{"formula": "Σ9 (771)/(-5-57)[1-10] asymmetric tilt grain boundary in diamond-cubic Si", "xc": "DFT (r2SCAN)", "remark": "a lower structure may exist; may depend on the cell's size", "shortest Si-Si distance [Å]": 2.28}